Computed values

Pt2BaAs2 (I4/mmm), P_As, 1 of 10 replaced
functional: DFT (PBEsol)
DOS near EF (about ±0.4 eV): 0.471 states/eV per atom

AuPt5Mg6 (P2/m), Ca_Mg (next to 2 Au, 4 Mg and 6 Pt), 1 of 12 replaced
functional: DFT (PBEsol)
DOS near EF (about ±0.4 eV): 0.253 states/eV per atom

Ba4Mg4PbGe3 (I4mm)
functional: rSCAN
DOS near EF (about ±0.4 eV): 0.133 states/eV per atom

TiHf5N6 (P2/m), V_Hf^× (site 3 of 3), supercell size: 24 atoms
functional: hybrid DFT (HSE06)
DOS near EF (about ±0.4 eV): 0.236 states/eV per atom

SnAg6Au5 (Immm)
functional: DFT (r2SCAN)
DOS near EF (about ±0.4 eV): 0.272 states/eV per atom

Au5CaGe2 (Immm)
functional: rev-vdW-DF2
DOS near EF (about ±0.4 eV): 0.333 states/eV per atom

In3Ca7O2 (Cmmm), V_O^×, supercell size: 24 atoms
functional: DFT-LDA
remark: doubtful: the average over energy may be far from the value at the Fermi level itself, and can even change the other way
DOS near EF (about ±0.4 eV): 0.448 states/eV per atom

1T-PtTe2, Sb_Pt, 1 of 9 replaced
functional: DFT (r2SCAN)
DOS near EF (about ±0.4 eV): 0.356 states/eV per atom

Ba4CaSn3O12 (Im-3m), neutral O vacancy (next to 1 Ca and 1 Sn), 40-atom cell
functional: DFT (r2SCAN)
DOS near EF (about ±0.4 eV): 0.616 states/eV per atom

Ru5Si3 (Pbam), Sn substituting for Ru (next to 8 Ru and 6 Si), 1 in 20
functional: DFT-LDA
DOS near EF (about ±0.4 eV): 0.627 states/eV per atom

Ru2Sc3Mg (P4/mmm)
functional: DFT (PBEsol)
DOS near EF (about ±0.4 eV): 0.555 states/eV per atom

IrNb (Pmma), Ta_Nb (site 1 of 2), 1 of 12 replaced
functional: DFT (PBEsol)
DOS near EF (about ±0.4 eV): 0.845 states/eV per atom

GaTi3C (Cmcm)
functional: HISS
DOS near EF (about ±0.4 eV): 0.427 states/eV per atom

In4Ni4Co4ZrHf3 (P-43m)
functional: DFT (r2SCAN)
DOS near EF (about ±0.4 eV): 0.290 states/eV per atom
spin polarization near EF: 31.78 %
largest on-site spin moment: 1.575 μ_B
alloy formation enthalpy from the F-43m parent compounds HfCoNiIn and ZrCoNiIn: 0.134 meV atom⁻¹

Ta6WMo5 (C2/m)
functional: HSE12s
DOS near EF (about ±0.4 eV): 0.671 states/eV per atom

In4Ca9N (P-1), N_i^×, supercell size: 28 atoms
functional: HSEsol
DOS near EF (about ±0.4 eV): 0.480 states/eV per atom